## trigonal AsP₂S₆ (P3̄1m)
DFT-LDA results
density of states within about 0.4 eV of the Fermi level: 0.341 states/eV per atom

## tetragonal Ta₂VSi₂ (P4/mbm), substitutional Hf on the vanadium site, substitution level 1/6
PBEsol+SOC results
density of states within about 0.4 eV of the Fermi level: 0.628 states/eV per atom

## tetragonal hafnium diantimonide (P4/nmm), substitutional Ti on the Hf site, substitution level 1/8
HSE06 hybrid DFT results
density of states within about 0.4 eV of the Fermi level: 0.287 states/eV per atom

## tetragonal Sc₈GeAs₅ (I4̄)
HISS results
density of states within about 0.4 eV of the Fermi level: 0.768 states/eV per atom

## orthorhombic Zr₃IrN (Cmcm), neutral B at an interstitial site, 30-atom host supercell
r2SCAN+SOC results
density of states within about 0.4 eV of the Fermi level: 0.544 states/eV per atom

## tetragonal TiNb₂Sb (P4₂/mmc)
DFT (PBEsol) results
density of states within about 0.4 eV of the Fermi level: 1.079 states/eV per atom

## cubic Lu₃AlN (Pm3̄m)
MGGAC results
density of states within about 0.4 eV of the Fermi level: 0.361 states/eV per atom

## 2H-niobium(IV) selenide, substitutional Hf on the Nb site, substitution level 1/8
N12 results
remark: doubtful: the cells may differ in a second way, such as a distortion that only some of them made, so their differences needn't come from the stated change
density of states within about 0.4 eV of the Fermi level: 0.669 states/eV per atom